First-principles data

With ωB97M-V//r2SCAN+rVV10, we obtain for the ligand transfer F* + AlCl(CH3)2 → Cl* + AlF(CH3)2, which hands Cl to a top Si atom (originally bonded to 3 O and 1 F) on α-cristobalite SiO2(101), θ(F) = 4.9 nm⁻² (cell area 1.63 nm²) (remark: r2SCAN+rVV10 missed its lab check on barriers; a higher saddle may lie on the way; the saddle covers only part of the step) an activation barrier relative to the adsorbed state of 0.76 eV, a transition-state energy vs. reactants at infinite separation of 0.17 eV and an overall activation barrier including product desorption (maximum energy increase from any state to a subsequent one) of 0.89 eV. Calculations on the etch step (*Si)2SiBr2 + Br(g) → (*Si)SiBr3 + *Si• (Br• breaking the Si-Si back bond; once the site has reacted with 1 HBr) on Si(111):H with one H per top Si (cell area 1.15 nm²) with r2SCAN+rVV10 (remark: this method missed its lab check on barriers; its electronic state is in doubt; semilocal DFT tends to lower or remove radicals' barriers; the path was followed in a higher electronic state; the saddle covers only a later part of the step) yield an activation barrier relative to the initial state of 0.00 eV and an effective barrier, defined as the largest rise from any state to a later state of 0.00 eV. Calculations on the reaction Ge2H6(g) + H* → GeH3* + GeH4(g) (exchange with a surface group; the molecule's Ge atom gives one of its own H atoms to the leaving group, and takes the surface's) at a surface Si atom on hydrogen-passivated silicon (001) 2×1 surface with one buried Ge atom just under the reaction site (surface supercell of 2.36 nm²) with HSE06-D3(BJ)//r2SCAN+rVV10 (remark: not checked against measurements; the saddle covers only part of the step) yield an activation barrier relative to the adsorbed state of 1.68 eV, a saddle-point energy relative to the separated reactants of 1.13 eV, a reverse barrier from the adsorbed products of 1.62 eV and an effective energy barrier including the desorption step (largest climb from any state to any later state) of 1.68 eV.